Simulation summary

CaPbTe₂ (R3̄m, No. 166)
functional: GGA-PBEsol
lowest optical phonon at the zone centre (negative if imaginary): 60.27 cm⁻¹
mean electronic relative permittivity: 11.02
mean lattice thermal conductivity at 300 K: 2.385 W/(m K)
lattice thermal conductivity along the c axis at 300 K: 2.431 W/(m K)
mean lattice thermal conductivity at 300 K with a single isotope of each element: 2.406 W/(m K)
long-wavelength refractive index (mean over directions): 3.319

BeZnSn₂As₄ (I4̄2m, No. 121)
functional: DFT-LDA
remark: doubtful: the gap is so narrow that the bands may be crossed or inverted
calculated band gap: 0.03 eV

WSTe (P-3m1), on the lattice of HfSTe
functional: SOGGA
density of states within about 0.2 eV of the Fermi level: 0.524 states/eV per atom

Ag4Zn (Immm)
functional: DFT-LDA
remark: doubtful: it includes the strain energy of another functional's geometry
formation energy: 0.01 eV/atom